DFT results

When the surface reaction SiH₂Br(ads) → SiH₂(ads) + Br(ads) on C49-TiSi₂(021) with Si termination (lattice parameters a < c < b) is calculated with r2SCAN+rVV10//rev-vdW-DF2 (remark: the same calculation in rev-vdW-DF2 missed its lab check), the activation barrier from the adsorbed reactant is 0.66 eV.
When [CrF₃(H₂O)]- in aqueous media (square planar, quintet) is calculated with ωB97M-V/SMD//B3LYP-D4 with no outer waters, the HOMO energy is -8.141 eV, the LUMO energy (may be a diffuse state) is 0.481 eV, the continuum solvation energy is -333.6 kJ/mol and the dipole moment (about the center of mass) is 9.99 D.